Calculated properties

## BeCN2(110) surface (I-42d), 5.4 Å thin film
PBEsol results
calculated band gap: 4.73 eV

## In8Rh4Ir2SrBa (P2/m)
r2SCAN results
mean distance from Ba to its 6 nearest neighbours: 3.467 Å
mean distance from Sr to its 6 nearest neighbours: 3.432 Å

## CoAuCu4Sn6 (P-3m1), (10-10) surface, 7.1 Å film
HISS results
work function: 4.28 eV

## Al2TeSe4 (I4/m), P substituting for Se, 1 in 16
r2SCAN results
substitution energy: 1.87 eV

## Rh2CaGe2 (I4/mmm)
r2SCAN-L results
density of states within about 0.2 eV of the Fermi level: 0.315 states/eV per atom

## MoNb2Se6 (C2/m), ultrathin sheet, 2L
r2SCAN results
density of states within about 0.2 eV of the Fermi level: 0.278 states/eV per atom

## Pd6MoTi (Pmm2), neutral missing Pd atom (site 3 of 4), relative to the pure elements, supercell of 32 atoms
PET-OMat-S (machine-learned potential) results
formation energy: 1.99 eV

## NbRh (P4/mmm), Co substituting for Nb, 1 in 16
MACE-MPA-0 (machine-learned potential) results
substitution energy: 0.30 eV

## RhNaK2H6 (P-3m1), neutral native K interstitial, supercell size: 30 atoms
PBEsol results
calculated widest gap near the Fermi level: 2.723 eV
calculated gap between filled and empty levels: 0.000 eV

## Ag2Pd6B(111) surface (Fm-3m), 9.3 Å thin film
r2SCAN results
calculated band gap: 0.00 eV

## B20 ruthenium monosilicide, substitutional Ir on the Ru site, doped with 25% iridium
r2SCAN results
remark: doubtful
net spin moment of the cell: 0.999 μB
largest spin moment on one atom: 0.285 μB

## ScY2MgC (P4/mmm), neutral missing Mg atom, supercell size: 40 atoms
r2SCAN results
mean outward shift of the defect site's first shell of neighbours: 0.050 Å
largest shift of a host atom: 0.119 Å

## SnHfCd4O8 (P2/m), neutral missing O atom (next to 4 Cd and 1 Sn), relative to the pure elements, supercell of 28 atoms
PBEsol results
formation energy: 3.46 eV

## GaPt2SrGe (P4/nmm)
PBEsol results
density of states within about 0.4 eV of the Fermi level: 0.554 states/eV per atom

## Al2PdPtBa(110) surface (Cmme), 6.7 Å thin film
r2SCAN results
surface energy: 0.87 J/m2

## Fr2TaOCl5 (I4mm), (100) surface, 14.2 Å film
PBEsol results
surface energy: 0.08 J/m2

## Nb4MoSi3 (C2/c), neutral Nb-on-Mo antisite, 32-atom cell
r2SCAN results
density of states within about 0.4 eV of the Fermi level: 0.542 states/eV per atom

## zirconium(IV) sulfide (R-3m), ultrathin sheet, 3L
rVV10 results
hole mass (harmonic mean over directions): 0.282 m_e

## SrRa2Po3(10-10) surface (P-3m1), 13.1 Å thin film
r2SCAN results
remark: doubtful: the cell's symmetry or starting geometry may have kept it from a lower structure
electron affinity: 2.91 eV

## TiHf2Si2 (C2/m)
PBEsol results
calculated band gap: 0.00 eV

## AlPd2Pt (I4/mcm), substitutional Mn on the Pt site, on 1 of 8 sublattice sites
r2SCAN+rVV10 results
substitution energy: -0.14 eV

## Ir4LaSe8 (R-3m), substitutional I on the Se site (site 1 of 2), on 1 of 16 sublattice sites
r2SCAN results
lattice constant a: 7.613 Å
lattice constant c: 18.60 Å
mean distance from the doped site to its 3 nearest neighbours: 2.738 Å
change in volume per atom: 0.875 %

## ZnKRbGe (Amm2), neutral missing Ge atom (site 1 of 2), supercell size: 32 atoms
r2SCAN results
remark: doubtful: the moment doesn't fit the electron count, so bands are partly filled on this k-mesh
net spin moment of the cell: 1 μB
largest spin moment on one atom: 0.045 μB

## Al3InAsSb3(010) surface (Cm), 10.8 Å thin film
optPBE-vdW results
ionization potential: 5.04 eV

## Mg2Cd4S4TeSe (Cm)
HSE06 results
energy of mixing from MgCd2S2Te and MgCd2S2Se in the P3m1 structure: 2.180 meV/atom

## NaBiZr2O6 (C2/m), neutral Zr vacancy, 30-atom cell, from the pure elements
AM05 results
remark: doubtful: it includes the strain energy of another functional's geometry
formation energy: 10.82 eV

## ZrP2O6F2 (P-3m1), sheet, 1 layer
rev-vdW-DF2 results
ionization potential: 8.19 eV

## Sn2Ti2ZrSe10, ultrathin sheet
HSE06 results
calculated widest gap near the Fermi level: 0.862 eV
calculated gap between filled and empty levels: 0.862 eV

## Pd2Y7S2, (010) surface slab, ≈15-Å-thick layer with the outermost Y substituted by Bi, indices in the ordered crystal's lattice basis
PBEsol results
work function: 4.40 eV

## SnMnTl2Te4 (I-42m), neutral missing Mn atom, supercell size: 32 atoms
PBEsol results
remark: not the ground state
net spin moment of the cell: 13.07 μB
largest spin moment on one atom: 4.119 μB

## zinc aluminate (Cmcm)
SevenNet-0+D3(BJ) (machine-learned potential) results
bulk modulus: 209 GPa
experimental value: ZnAl2O4 (gahnite, Fd-3m): bulk modulus 209 GPa (single crystal, adiabatic, natural crystal, ultrasonic)

## ZrSiSe4 (I41/a)
PBEsol results
formation energy: -0.72 eV/atom